First-principles data

r2SCAN ΔSCF gives the hydrogen–lanthanum complex (H_i–La_Hf) in monoclinic hafnium oxide in P21/c (charge -2, atom: O with 2 Hf at 1.98 to 2.08 Å, 1 La at 2.28 Å and 1 O at 2.42 Å, 2.3 Å from the defect) (remark: such values missed their lab check) a ΔEB(O 1s) relative to the same site in the perfect lattice of -1.02 eV, an O 1s core-level binding energy shift relative to the average over O sites in the perfect crystal of -1.26 eV, an initial-state component of the oxygen 1s XPS chemical shift, referenced to the same crystallographic site in the defect-free host of -0.89 eV and a final-state contribution to the O 1s core-level shift relative to the same site in the perfect crystal of -0.13 eV.
binary-encounter-Bethe (BEB) theory on G0W0 levels//ωB97X-D3(BJ) gives gaseous NHMe (name: methylaminyl radical) (remark: not checked against measurements) an electron-impact total ionization cross section (TICS) at 100 eV of 5.32 Å², an electron-impact total ionization cross section (TICS) at 200 eV of 4.29 Å², an electron-impact total ionization cross section (TICS) at 500 eV of 2.54 Å² and an electron-impact total ionization cross section (TICS) at 1000 eV of 1.54 Å².
r2SCAN meta-GGA gives hexagonal hafnium in P63/mmc (under [2-1-10] uniaxial tensile stress) a true stress at 8.1% elongation of 6.59 GPa, a true stress at 8.8% elongation of 6.36 GPa and a true stress at 10% elongation of 5.78 GPa.
RPBE//r2SCAN+rVV10 gives the reaction F(g) → F(surface) on initially bare Ru(10-10), after adsorbing 17.4 F per nm² (0.92 nm² cell) (remark: r2SCAN+rVV10 missed its lab check; a rebuilt layer, which a real surface needn't reach; its electronic state is in doubt; r2SCAN+rVV10's magnetism here may be an artefact) an integral reaction energy at this coverage, averaged from zero coverage of -3.40 eV.
r2SCAN on r2SCAN+rVV10 geometries predicts that a surface Al atom (bonded to F and 4 O, and to C of the adsorbate; 1.7 Å below the adsorbate-free surface's top heavy atom) beside intact adsorbed Pt(MeCp)Me3 on amorphous Al2O3 with 7.2 F per nm² (coverage 0.90 per nm²) (remark: one small patch, and a learned potential made the glass; the surface is metastable, as it has a lower form) has a Bader effective charge of aluminum in the ground state of 2.50 e and a final-state partial charge on Al from Bader analysis, including the charge of the core hole of 2.76 e.
r2SCAN meta-GGA gives amorphous Si2N2O with one added Mn atom (charge state 0, averaged over the lowest-energy site in each cell) (remark: not checked against measurements; a learned potential made the glass; the guest binds to a flaw of the glass in some cells; the glass settled further in some cells) an incorporation energy with respect to bulk Mn of 0.52 eV and a solution energy referenced to the isolated Mn atom of -2.70 eV.
optB88-vdW//rev-vdW-DF2 predicts that cyclo[CH2CH2CH2CH2CH] on D0₂₃ ZrAl3(110) with Al termination (remark: the same calculation in rev-vdW-DF2 missed its lab check) has an E_form using CH4 gas and H2 gas as references of 3.46 eV.
r2SCAN meta-GGA gives a (100)-oriented surface of tetragonal dititanium nitride in P42/mnm (anti-rutile-type structure, 19.7 Å slab, with a stepped cut in a cell of 3.02 × 9.87 Å, on one of the slab's two faces, for the N atom 1.32 Å below the outermost atom) (remark: r2SCAN probably overstates the clean faces' magnetism) a QTAIM atomic charge of -1.85 e, a closest N-Ti contact of 2.031 angstrom and a magnetic moment on the atom of 0.01 Bohr magnetons.
r2SCAN+rVV10 gives a surface F atom (bonded to 3 Zn; 1.8 Å below the adsorbate-free surface's top heavy atom) beside reacted ClF3 (split into ClF2 (on O and Zn) and F (on Zn)) on fluorinated wurtzite ZnO(10-10) (F coverage 11.9 nm⁻²) (surface coverage 0.75 nm⁻²) (remark: the surface is metastable, as it has a lower form; other products may be lower) a shortest F–Zn bond of 1.97 angstrom and a max. F-Zn bond distance of 2.06 angstrom.
HSE06-D3(BJ)//r2SCAN+rVV10 gives the etch step *InCl + HCl(g) → *InCl-Cl + H (on 1 O) (HCl splitting its H-Cl bond; once the site has reacted with 1 HCl) on adsorbate-free amorphous InGaZnO4 (site containing one In initially bound to O atoms 1.96, 2.01, 2.13 and 2.22 Å away, 1.16 nm² slab cell) (remark: one patch of a glass that a learned potential made; the reference surface relaxed to a lower form; the saddle may be that of another motion; the site starts with other ligands than the equation's) a theoretical gap between the highest occupied and lowest unoccupied levels of the thin slab at the TS, including surface states of 2.94 eV.
RPBE on rescaled r2SCAN geometries gives a freestanding 0.68-nm-thick (112)-oriented thin film of tetragonal niobium arsenide in I41md (6 atomic layers thick, inequivalent surfaces, Nb-terminated top covered by an ordered oxygen overlayer at 3.2 atoms nm⁻²) (remark: this method missed its lab check on elements' work functions) an average work function of the top and bottom surfaces of 4.41 eV.
ωB97X-D3(BJ) gives the transition state of the gas-phase reaction Hf(MeCp)2(CH3)2 + cyclo[CH2SiH2CH2SiH2] → Hf(CH2SiH2CH2SiH2(cyclo[CHCHCHCHC(CH3)]))(MeCp)(CH3)2 (singlet path; second reactant: a molecular model of a carbosilane ring of two Si; surface modeled: a low-k organosilicate) (remark: another of the model's groups binds in the highest saddle, which may lie too low) an absolute frequency of the imaginary mode of 194 cm⁻¹, a d(Hf–H) of the shorter extra bond linking the two reactants of 2.15 angstrom, a Hf-H Mayer bond index for the shorter of the additional bonds between the reactant fragments of 0.21, a r(Hf-H) for the longer additional inter-reactant bond of 2.68 angstrom, a Mayer bond order of the longer additional Hf-H bond between the two reactants of 0.13 and a bond length d_Hf–Si of the additional bond between the two reacting species of 2.95 angstrom.